Calculated properties

PBEsol gives orthorhombic Li1 Si1 (space group Immm) a density of states within about 0.2 eV of the Fermi level of 0.187 states/eV per atom and a mean Fermi velocity of 6.672 10⁵ m/s.
rev-vdW-DF2 gives ThCr2Si2-type LaNi2As2 a volume of 17.2 Å³/atom.
PBE gives monoclinic Mo3 S4 Se4 W1 (space group Pm) (+1% biaxial strain in the (001) plane) a mean electron effective mass of 0.66 m_e.
PBEsol gives monoclinic Al2 Ga1 In5 N6 Sb2 (space group Pm) a formation energy of -0.31 eV/atom.